Computed values

With r²SCAN+U, we obtain for CrVMoO7 (P-1) (remark: without scattering by spins) a κph,a (300 K, r2SCAN+U BTE) of 3.03 W m⁻¹ K⁻¹, a b-axis lattice thermal conductivity κl at room temperature from Boltzmann transport theory at the r²SCAN+U level of 2.16 W m⁻¹ K⁻¹, a phonon thermal conductivity in the c direction at room temperature from the BTE with r2SCAN+U force constants of 2.32 W m⁻¹ K⁻¹, a maximum directional κL at room temperature from the r2SCAN+U phonon Boltzmann transport equation of 3.11 W m⁻¹ K⁻¹ and a r2SCAN+U BTE mean phonon thermal conductivity at room temperature neglecting phonon-isotope scattering of 2.51 W m⁻¹ K⁻¹.
Calculations on Hg2Mn3O8 (C2/m) with r²SCAN+U (remark: without scattering by spins) yield a κph,a (300 K, r2SCAN+U BTE) of 4.72 W m⁻¹ K⁻¹, a b-axis lattice thermal conductivity κl at room temperature from Boltzmann transport theory at the r²SCAN+U level of 4.82 W m⁻¹ K⁻¹, a phonon thermal conductivity in the c direction at room temperature from the BTE with r2SCAN+U force constants of 6.99 W m⁻¹ K⁻¹, a maximum directional κL at room temperature from the r2SCAN+U phonon Boltzmann transport equation of 7.12 W m⁻¹ K⁻¹ and a r2SCAN+U BTE mean phonon thermal conductivity at room temperature neglecting phonon-isotope scattering of 5.32 W m⁻¹ K⁻¹.
Calculations on Cd2Ni3O8 (C2/m, #12) with r²SCAN+U yield a κph,a (300 K, r2SCAN+U BTE) of 10.71 W m⁻¹ K⁻¹, a b-axis lattice thermal conductivity κl at room temperature from Boltzmann transport theory at the r²SCAN+U level of 12.88 W m⁻¹ K⁻¹, a phonon thermal conductivity in the c direction at room temperature from the BTE with r2SCAN+U force constants of 14.92 W m⁻¹ K⁻¹, a maximum directional κL at room temperature from the r2SCAN+U phonon Boltzmann transport equation of 14.94 W m⁻¹ K⁻¹, a phonon mean free path at 50% cumulative lattice thermal conductivity at room temperature (BTE, r2SCAN+U) of 73.2 nm and a r2SCAN+U BTE mean phonon thermal conductivity at room temperature neglecting phonon-isotope scattering of 12.89 W m⁻¹ K⁻¹.
Calculations on double perovskite barium manganese tungstate with r²SCAN+U (remark: without scattering by spins) yield a κph,a (300 K, r2SCAN+U BTE) of 4.31 W m⁻¹ K⁻¹, a b-axis lattice thermal conductivity κl at room temperature from Boltzmann transport theory at the r²SCAN+U level of 4.31 W m⁻¹ K⁻¹, a phonon thermal conductivity in the c direction at room temperature from the BTE with r2SCAN+U force constants of 4.31 W m⁻¹ K⁻¹, a maximum directional κL at room temperature from the r2SCAN+U phonon Boltzmann transport equation of 4.31 W m⁻¹ K⁻¹ and a r2SCAN+U BTE mean phonon thermal conductivity at room temperature neglecting phonon-isotope scattering of 4.32 W m⁻¹ K⁻¹.
Calculations on LiNiRhF6 (P42nm) with r²SCAN+U (remark: without scattering by spins) yield a κph,a (300 K, r2SCAN+U BTE) of 6.63 W m⁻¹ K⁻¹, a b-axis lattice thermal conductivity κl at room temperature from Boltzmann transport theory at the r²SCAN+U level of 6.63 W m⁻¹ K⁻¹, a phonon thermal conductivity in the c direction at room temperature from the BTE with r2SCAN+U force constants of 7.78 W m⁻¹ K⁻¹, a maximum directional κL at room temperature from the r2SCAN+U phonon Boltzmann transport equation of 7.78 W m⁻¹ K⁻¹ and a r2SCAN+U BTE mean phonon thermal conductivity at room temperature neglecting phonon-isotope scattering of 7.05 W m⁻¹ K⁻¹.
Calculations on 9R-barium manganite with r²SCAN+U (remark: without scattering by spins) yield a κph,a (300 K, r2SCAN+U BTE) of 5.94 W m⁻¹ K⁻¹, a b-axis lattice thermal conductivity κl at room temperature from Boltzmann transport theory at the r²SCAN+U level of 5.94 W m⁻¹ K⁻¹, a phonon thermal conductivity in the c direction at room temperature from the BTE with r2SCAN+U force constants of 7.13 W m⁻¹ K⁻¹, a maximum directional κL at room temperature from the r2SCAN+U phonon Boltzmann transport equation of 7.13 W m⁻¹ K⁻¹ and a r2SCAN+U BTE mean phonon thermal conductivity at room temperature neglecting phonon-isotope scattering of 6.36 W m⁻¹ K⁻¹.
Calculations on Na3NiO3 (P-1) with r²SCAN+U (remark: without scattering by spins) yield a κph,a (300 K, r2SCAN+U BTE) of 2.45 W m⁻¹ K⁻¹, a b-axis lattice thermal conductivity κl at room temperature from Boltzmann transport theory at the r²SCAN+U level of 2.95 W m⁻¹ K⁻¹, a phonon thermal conductivity in the c direction at room temperature from the BTE with r2SCAN+U force constants of 2.73 W m⁻¹ K⁻¹, a maximum directional κL at room temperature from the r2SCAN+U phonon Boltzmann transport equation of 3.01 W m⁻¹ K⁻¹ and a r2SCAN+U BTE mean phonon thermal conductivity at room temperature neglecting phonon-isotope scattering of 2.73 W m⁻¹ K⁻¹.
Calculations on Mg2MnAsO6 (P1, #1) with r²SCAN+U (remark: without scattering by spins) yield a κph,a (300 K, r2SCAN+U BTE) of 13.83 W m⁻¹ K⁻¹, a b-axis lattice thermal conductivity κl at room temperature from Boltzmann transport theory at the r²SCAN+U level of 12.45 W m⁻¹ K⁻¹, a phonon thermal conductivity in the c direction at room temperature from the BTE with r2SCAN+U force constants of 14.10 W m⁻¹ K⁻¹, a maximum directional κL at room temperature from the r2SCAN+U phonon Boltzmann transport equation of 14.22 W m⁻¹ K⁻¹ and a r2SCAN+U BTE mean phonon thermal conductivity at room temperature neglecting phonon-isotope scattering of 12.79 W m⁻¹ K⁻¹.
With r²SCAN+U, we obtain for NiVO4 (C2/m, #12) (remark: without scattering by electrons or spins) a κph,a (300 K, r2SCAN+U BTE) of 11.83 W m⁻¹ K⁻¹, a b-axis lattice thermal conductivity κl at room temperature from Boltzmann transport theory at the r²SCAN+U level of 13.12 W m⁻¹ K⁻¹, a phonon thermal conductivity in the c direction at room temperature from the BTE with r2SCAN+U force constants of 6.61 W m⁻¹ K⁻¹, a maximum directional κL at room temperature from the r2SCAN+U phonon Boltzmann transport equation of 13.12 W m⁻¹ K⁻¹ and a r2SCAN+U BTE mean phonon thermal conductivity at room temperature neglecting phonon-isotope scattering of 10.37 W m⁻¹ K⁻¹.
Calculations on NiTi2O5 (C2/c, #15) with r²SCAN+U (remark: without scattering by spins) yield a κph,a (300 K, r2SCAN+U BTE) of 8.26 W m⁻¹ K⁻¹, a b-axis lattice thermal conductivity κl at room temperature from Boltzmann transport theory at the r²SCAN+U level of 8.35 W m⁻¹ K⁻¹, a phonon thermal conductivity in the c direction at room temperature from the BTE with r2SCAN+U force constants of 9.48 W m⁻¹ K⁻¹, a maximum directional κL at room temperature from the r2SCAN+U phonon Boltzmann transport equation of 9.49 W m⁻¹ K⁻¹ and a r2SCAN+U BTE mean phonon thermal conductivity at room temperature neglecting phonon-isotope scattering of 8.71 W m⁻¹ K⁻¹.
With r²SCAN+U, we obtain for KNaMnO2 (Cccm, #66) (remark: without scattering by spins) a κph,a (300 K, r2SCAN+U BTE) of 1.43 W m⁻¹ K⁻¹, a b-axis lattice thermal conductivity κl at room temperature from Boltzmann transport theory at the r²SCAN+U level of 1.45 W m⁻¹ K⁻¹, a phonon thermal conductivity in the c direction at room temperature from the BTE with r2SCAN+U force constants of 2.06 W m⁻¹ K⁻¹, a maximum directional κL at room temperature from the r2SCAN+U phonon Boltzmann transport equation of 2.06 W m⁻¹ K⁻¹ and a r2SCAN+U BTE mean phonon thermal conductivity at room temperature neglecting phonon-isotope scattering of 1.65 W m⁻¹ K⁻¹.
With r²SCAN+U, we obtain for wolframite-type MnMoO4 (P2/c) (remark: without scattering by spins) a κph,a (300 K, r2SCAN+U BTE) of 4.49 W m⁻¹ K⁻¹, a b-axis lattice thermal conductivity κl at room temperature from Boltzmann transport theory at the r²SCAN+U level of 2.73 W m⁻¹ K⁻¹, a phonon thermal conductivity in the c direction at room temperature from the BTE with r2SCAN+U force constants of 7.07 W m⁻¹ K⁻¹, a maximum directional κL at room temperature from the r2SCAN+U phonon Boltzmann transport equation of 7.14 W m⁻¹ K⁻¹ and a r2SCAN+U BTE mean phonon thermal conductivity at room temperature neglecting phonon-isotope scattering of 4.80 W m⁻¹ K⁻¹.
With r²SCAN+U, we obtain for AlVO4 (P-1) a κph,a (300 K, r2SCAN+U BTE) of 8.54 W m⁻¹ K⁻¹, a b-axis lattice thermal conductivity κl at room temperature from Boltzmann transport theory at the r²SCAN+U level of 8.11 W m⁻¹ K⁻¹, a phonon thermal conductivity in the c direction at room temperature from the BTE with r2SCAN+U force constants of 6.99 W m⁻¹ K⁻¹, a maximum directional κL at room temperature from the r2SCAN+U phonon Boltzmann transport equation of 9.11 W m⁻¹ K⁻¹, a phonon mean free path at 50% cumulative lattice thermal conductivity at room temperature (BTE, r2SCAN+U) of 70.0 nm and a r2SCAN+U BTE mean phonon thermal conductivity at room temperature neglecting phonon-isotope scattering of 7.97 W m⁻¹ K⁻¹.
Calculations on Ga2VO4 (Imma) with r²SCAN+U+rVV10 (remark: without scattering by electrons or spins) yield a κph,a (300 K, r2SCAN+U BTE) of 24.43 W m⁻¹ K⁻¹, a b-axis lattice thermal conductivity κl at room temperature from Boltzmann transport theory at the r²SCAN+U level of 24.65 W m⁻¹ K⁻¹, a phonon thermal conductivity in the c direction at room temperature from the BTE with r2SCAN+U force constants of 27.42 W m⁻¹ K⁻¹, a r2SCAN+U BTE mean phonon thermal conductivity at room temperature neglecting phonon-isotope scattering of 25.74 W m⁻¹ K⁻¹ and a maximum directional κL at room temperature from the r2SCAN+U phonon Boltzmann transport equation of 27.42 W m⁻¹ K⁻¹.
Calculations on HfWO4 (I41/amd, #141) with r²SCAN+U (remark: without scattering by spins) yield a κph,a (300 K, r2SCAN+U BTE) of 15.22 W m⁻¹ K⁻¹, a b-axis lattice thermal conductivity κl at room temperature from Boltzmann transport theory at the r²SCAN+U level of 15.22 W m⁻¹ K⁻¹, a phonon thermal conductivity in the c direction at room temperature from the BTE with r2SCAN+U force constants of 14.63 W m⁻¹ K⁻¹, a maximum directional κL at room temperature from the r2SCAN+U phonon Boltzmann transport equation of 15.22 W m⁻¹ K⁻¹ and a r2SCAN+U BTE mean phonon thermal conductivity at room temperature neglecting phonon-isotope scattering of 15.08 W m⁻¹ K⁻¹.
Calculations on SrV2(AsO4)2F2 (P1, #1) with r²SCAN+U (remark: without scattering by spins) yield a κph,a (300 K, r2SCAN+U BTE) of 3.78 W m⁻¹ K⁻¹, a b-axis lattice thermal conductivity κl at room temperature from Boltzmann transport theory at the r²SCAN+U level of 3.12 W m⁻¹ K⁻¹, a phonon thermal conductivity in the c direction at room temperature from the BTE with r2SCAN+U force constants of 3.29 W m⁻¹ K⁻¹, a maximum directional κL at room temperature from the r2SCAN+U phonon Boltzmann transport equation of 3.89 W m⁻¹ K⁻¹ and a r2SCAN+U BTE mean phonon thermal conductivity at room temperature neglecting phonon-isotope scattering of 3.26 W m⁻¹ K⁻¹.
Calculations on molybdenum triiodide (MoI3) (P63/mcm, #193) with r²SCAN+U+rVV10 (remark: without scattering by spins) yield a κph,a (300 K, r2SCAN+U BTE) of 0.48 W m⁻¹ K⁻¹, a b-axis lattice thermal conductivity κl at room temperature from Boltzmann transport theory at the r²SCAN+U level of 0.48 W m⁻¹ K⁻¹, a phonon thermal conductivity in the c direction at room temperature from the BTE with r2SCAN+U force constants of 6.02 W m⁻¹ K⁻¹, a r2SCAN+U BTE mean phonon thermal conductivity at room temperature neglecting phonon-isotope scattering of 2.40 W m⁻¹ K⁻¹ and a maximum directional κL at room temperature from the r2SCAN+U phonon Boltzmann transport equation of 6.02 W m⁻¹ K⁻¹.
Calculations on Ruddlesden–Popper Sr3Ti2O7 with r²SCAN+U yield a κph,a (300 K, r2SCAN+U BTE) of 6.07 W m⁻¹ K⁻¹, a b-axis lattice thermal conductivity κl at room temperature from Boltzmann transport theory at the r²SCAN+U level of 6.07 W m⁻¹ K⁻¹, a phonon thermal conductivity in the c direction at room temperature from the BTE with r2SCAN+U force constants of 3.22 W m⁻¹ K⁻¹, a maximum directional κL at room temperature from the r2SCAN+U phonon Boltzmann transport equation of 6.07 W m⁻¹ K⁻¹, a phonon mean free path at 50% cumulative lattice thermal conductivity at room temperature (BTE, r2SCAN+U) of 3.6 nm and a r2SCAN+U BTE mean phonon thermal conductivity at room temperature neglecting phonon-isotope scattering of 5.13 W m⁻¹ K⁻¹.
Calculations on Cd6MnO8 (Fm-3m, #225) with r²SCAN+U (remark: without scattering by spins) yield a κph,a (300 K, r2SCAN+U BTE) of 5.03 W m⁻¹ K⁻¹, a b-axis lattice thermal conductivity κl at room temperature from Boltzmann transport theory at the r²SCAN+U level of 5.03 W m⁻¹ K⁻¹, a phonon thermal conductivity in the c direction at room temperature from the BTE with r2SCAN+U force constants of 5.03 W m⁻¹ K⁻¹, a maximum directional κL at room temperature from the r2SCAN+U phonon Boltzmann transport equation of 5.03 W m⁻¹ K⁻¹ and a r2SCAN+U BTE mean phonon thermal conductivity at room temperature neglecting phonon-isotope scattering of 5.09 W m⁻¹ K⁻¹.
With r²SCAN+U, we obtain for Sr5Cu2O8 (I4/mmm, #139) a κph,a (300 K, r2SCAN+U BTE) of 4.52 W m⁻¹ K⁻¹, a b-axis lattice thermal conductivity κl at room temperature from Boltzmann transport theory at the r²SCAN+U level of 4.52 W m⁻¹ K⁻¹, a phonon thermal conductivity in the c direction at room temperature from the BTE with r2SCAN+U force constants of 5.40 W m⁻¹ K⁻¹, a maximum directional κL at room temperature from the r2SCAN+U phonon Boltzmann transport equation of 5.40 W m⁻¹ K⁻¹, a phonon mean free path at 50% cumulative lattice thermal conductivity at room temperature (BTE, r2SCAN+U) of 21.3 nm and a r2SCAN+U BTE mean phonon thermal conductivity at room temperature neglecting phonon-isotope scattering of 4.83 W m⁻¹ K⁻¹.
With r²SCAN+U, we obtain for MnTi2O6 (C2/m) (remark: without scattering by spins) a κph,a (300 K, r2SCAN+U BTE) of 14.22 W m⁻¹ K⁻¹, a b-axis lattice thermal conductivity κl at room temperature from Boltzmann transport theory at the r²SCAN+U level of 18.83 W m⁻¹ K⁻¹, a phonon thermal conductivity in the c direction at room temperature from the BTE with r2SCAN+U force constants of 10.89 W m⁻¹ K⁻¹, a maximum directional κL at room temperature from the r2SCAN+U phonon Boltzmann transport equation of 18.83 W m⁻¹ K⁻¹ and a r2SCAN+U BTE mean phonon thermal conductivity at room temperature neglecting phonon-isotope scattering of 14.38 W m⁻¹ K⁻¹.
Calculations on LiAl(CO3)2 (R-3) with r²SCAN+U yield a κph,a (300 K, r2SCAN+U BTE) of 14.28 W m⁻¹ K⁻¹, a b-axis lattice thermal conductivity κl at room temperature from Boltzmann transport theory at the r²SCAN+U level of 14.28 W m⁻¹ K⁻¹, a phonon thermal conductivity in the c direction at room temperature from the BTE with r2SCAN+U force constants of 4.69 W m⁻¹ K⁻¹, a maximum directional κL at room temperature from the r2SCAN+U phonon Boltzmann transport equation of 14.28 W m⁻¹ K⁻¹, a phonon mean free path at 50% cumulative lattice thermal conductivity at room temperature (BTE, r2SCAN+U) of 21.1 nm and a r2SCAN+U BTE mean phonon thermal conductivity at room temperature neglecting phonon-isotope scattering of 11.14 W m⁻¹ K⁻¹.
With r²SCAN+U, we obtain for TiV2O4 (Fd-3m) (remark: without scattering by spins) a κph,a (300 K, r2SCAN+U BTE) of 29.85 W m⁻¹ K⁻¹, a b-axis lattice thermal conductivity κl at room temperature from Boltzmann transport theory at the r²SCAN+U level of 29.85 W m⁻¹ K⁻¹, a phonon thermal conductivity in the c direction at room temperature from the BTE with r2SCAN+U force constants of 29.85 W m⁻¹ K⁻¹, a maximum directional κL at room temperature from the r2SCAN+U phonon Boltzmann transport equation of 29.85 W m⁻¹ K⁻¹ and a r2SCAN+U BTE mean phonon thermal conductivity at room temperature neglecting phonon-isotope scattering of 30.00 W m⁻¹ K⁻¹.
With r²SCAN+U+rVV10, we obtain for vanadyl molybdate (VMoO5) (P4/n, #85) (remark: without scattering by spins) a κph,a (300 K, r2SCAN+U BTE) of 7.14 W m⁻¹ K⁻¹, a b-axis lattice thermal conductivity κl at room temperature from Boltzmann transport theory at the r²SCAN+U level of 7.14 W m⁻¹ K⁻¹, a phonon thermal conductivity in the c direction at room temperature from the BTE with r2SCAN+U force constants of 2.93 W m⁻¹ K⁻¹, a r2SCAN+U BTE mean phonon thermal conductivity at room temperature neglecting phonon-isotope scattering of 5.79 W m⁻¹ K⁻¹ and a maximum directional κL at room temperature from the r2SCAN+U phonon Boltzmann transport equation of 7.14 W m⁻¹ K⁻¹.